Task: estimate the r²SCAN result for a (101)-oriented surface of Sc4CSb2 (I4/mmm, tetragonal) (terminated by half a layer of Sb, with Sc beneath).
Answer: mean surface energy 1.19 J/m² and mean tensile surface stress averaged over directions 1.1 N/m

Task: estimate the r²SCAN result for a (101)-oriented surface of Zr2FeNiIr2Al2 (P-4m2, tetragonal) (terminated by 2 Zr, with 2 Ir beneath and, on the other side, FeNi-terminated, with 2 Al beneath).
Answer: mean surface energy 1.96 J/m² and mean tensile surface stress averaged over directions 3.0 N/m

Q: What does r2SCAN+rVV10 give for the (001) surface of In2AlSb3 (I-4m2) (ending in half a plane of In over Sb and In and, on the other side, ending in half a plane of In over Sb and Al)?
A: The mean surface energy is 0.73 J/m², the empty surface states below conduction bottom is 0.12 eV and the mean tensile surface stress averaged over directions is 0.5 N/m.

Task: estimate the r²SCAN result for a (010)-oriented surface of Sr2GdO4 (Pbam, orthorhombic) (Sr-terminated, with O beneath and, on the other side, O-terminated, with Gd beneath).
Answer: mean surface energy 0.95 J/m² and mean tensile surface stress averaged over directions 0.0 N/m